Simulation summary

Cd6STe5 in C2/m, No. 12; MACE-MPA-0 (machine-learned potential); ΔE_f: -0.3 eV per atom
Ru4PtNi in P3m1, No. 156; LDA (remark: doubtful: it includes the strain energy of another functional's geometry); ΔE_f: 0.1 eV per atom
CrMnRh4Al2 in P4/mmm, No. 123; HSE06; ΔE_f: -0.9 eV per atom
Ti3Ni in I4/mmm, No. 139; TM (remark: doubtful: it includes the strain energy of another functional's geometry); ΔE_f: 0.0 eV per atom
Co4CO in Fdd2, No. 43; r2SCAN (remark: doubtful: it includes the strain energy of another functional's geometry); ΔE_f: 0.0 eV per atom
Ga3Al3As4Sb2 in P3m1, No. 156; LDA (remark: doubtful: it includes the strain energy of another functional's geometry); ΔE_f: -0.3 eV per atom
In6AlN3As4 in R3m, No. 160; rMS-RPBEl (remark: doubtful: it includes the strain energy of another functional's geometry); ΔE_f: 0.3 eV per atom
Y2TaNbPb2 in P-4m2; rev-vdW-DF2; ΔE_f: -0.2 eV per atom
ScPTe in P4/nmm, No. 129; r2SCAN; ΔE_f: -1.1 eV per atom
Co2NiAl3 in P4/mmm; RPA@PBEsol (remark: doubtful: it includes the strain energy of another functional's geometry); ΔE_f: -0.5 eV per atom
ordered Mo0.25W0.75Se1.75Te0.25 in P3m1, No. 156; SCAN (remark: doubtful: it includes the strain energy of another functional's geometry); ΔE_f: -0.5 eV per atom
C2H6Cl2SO in P2_1, No. 4; rVV10; ΔE_f: -0.3 eV per atom
Zr3Co2Cu in Cmmm, No. 65; SevenNet-l3i5 (machine-learned potential); ΔE_f: -0.2 eV per atom
BaAgPSe4 in I-4, No. 82; SevenNet-0 (machine-learned potential); ΔE_f: -0.7 eV per atom
TaZnGa2 in P4/mmm; RPA@r2SCAN; ΔE_f: -0.1 eV per atom
Au4Ni3 in Cm, No. 8; PBEsol; ΔE_f: 0.1 eV per atom
Hg2SeS in P-4m2; PBEsol; ΔE_f: -0.2 eV per atom
SnPo in F-43m, No. 216; PBEsol+SOC; ΔE_f: 0.2 eV per atom
TaNi3Ge2 in P6_3/mmc, No. 194; PBEsol; ΔE_f: -0.4 eV per atom
Zr2Si (dizirconium silicide) in P-62m, No. 189; r2SCAN; ΔE_f: -0.8 eV per atom [lab value: Zr2Si (CuAl2 type, I4/mcm): formation enthalpy -50 kcal/mol (298 K)]
MgCoIrSn in F-43m, No. 216; MS-B86bl; ΔE_f: -0.2 eV per atom
ordered PbHgS1.5Te0.5 in R3m, No. 160; HSE06; ΔE_f: -0.2 eV per atom
Ti2CuAl in Pmmm, No. 47; PBEsol; ΔE_f: -0.2 eV per atom
Li2ReBr6 in P-31m, No. 162; rVV10 (remark: not the ground state); ΔE_f: -1.1 eV per atom
ordered In0.5Ga0.5Bi in P3m1, No. 156; MACE-MPA-0 (machine-learned potential); ΔE_f: 0.0 eV per atom
Ni9InSn2 in P-6m2; LDA (remark: doubtful: it includes the strain energy of another functional's geometry); ΔE_f: 0.3 eV per atom
ordered CaHf0.5Ti0.5O3 in I4/m, No. 87; r2SCAN; ΔE_f: -3.6 eV per atom
OsAg2CuO4 in P2/m, No. 10; PBEsol; ΔE_f: -0.5 eV per atom
CrPt6Bi in P4/mmm, No. 123; MACE-MPA-0 (machine-learned potential); ΔE_f: -0.1 eV per atom
FeSnAl in I4mm, No. 107; WC (remark: doubtful: it includes the strain energy of another functional's geometry); ΔE_f: 0.0 eV per atom
Fr2PdF5 in P4/mmm, No. 123; r2SCAN; ΔE_f: -2.3 eV per atom
Al2MoO6 in P-31m, No. 162; WC; ΔE_f: -2.6 eV per atom